{"formula": "tetragonal BeCd3S4", "sg": "I-42m, no. 121", "xc": "HSE06", "volume [Å³/atom]": 22.1}
{"formula": "tetragonal LaZn2HgSi", "sg": "I4mm, no. 107", "xc": "HISS", "density of states within about 0.2 eV of the Fermi level [states/eV per atom]": 0.182}
{"formula": "hexagonal Ta4WN5", "sg": "P-6m2, no. 187", "xc": "SevenNet-l3i5 (machine-learned potential)", "bulk modulus [GPa]": 296}
{"formula": "orthorhombic NbPdGa", "sg": "Fmm2, no. 42", "xc": "PBEsol", "volume [Å³/atom]": 15.2}